PBEsol gives a scandium-on-indium substitution in Ti3InS6 [R-3] (on 1 of 4 sublattice sites) a substitution energy of -3.06 eV.

HSEsol gives a rhenium-on-magnesium substitution in magnesiocoulsonite (MgV2O4) (on 1 of 4 sublattice sites) (remark: not the ground state) a net spin moment of the cell of 17 μB and a largest spin moment on one atom of 2.229 μB.

r2SCAN predicts that Mg5Pt6Al [Immm] has a lattice constant a of 4.176 Å, a lattice constant b of 6.980 Å, a lattice constant c of 12.52 Å, a density of 12.00 g/cm³, a mean distance to the nearest neighbour of 2.680 Å and a shortest distance between two atoms of 2.643 Å.

HSE06 predicts that Sr3Pd3Si [P-1] has a density of states within about 0.4 eV of the Fermi level of 0.374 states/eV per atom.